V-Pd compound V8Pd (space group I4/mmm, no. 139)
functional: BLYP
remark: doubtful: it includes the strain energy of another functional's geometry
formation energy: -0.07 eV per atom

Bi1 In3 O12 Sb4 (space group P1, no. 1)
functional: r2SCAN meta-GGA
hole mass (harmonic mean over directions): 1.598 m_e
highest zone-centre vibration of the computed cell: 712.4 cm⁻¹

ScSbSe3 (space group P21/m)
functional: PET-OMAD-S+D3(BJ) (machine-learned potential)
formation energy: -0.94 eV per atom

Ir3Ga (space group Cmmm)
functional: HSE06 hybrid DFT
computed band gap: 0.00 eV